First-principles data

MS2 predicts that Ga6RuBa [P4/mmm, tetragonal] has an electronic density of states near the Fermi level (within about 0.2 eV) of 0.438 states/eV per atom.
r²SCAN+rVV10 gives C5RuSe5 [C2/c, monoclinic] (P = 4 GPa) a cell parameter a of 12.22 Å, a b of 7.283 Å, a lattice constant c of 11.17 Å, a mass per unit volume of 4.148 g/cm^3, a mean distance to the closest neighbouring atom of 1.699 Å and a shortest Se nearest-neighbour distance of 1.672 Å.
DSH predicts that ordered Na0.5Rb0.5LaO2 [P-6m2, hexagonal] has a computed minimum direct energy gap of 6.624 eV.
ωB97X gives LuHI2 [P6_3/mmc, hexagonal] a computed band-gap energy of 8.07 eV.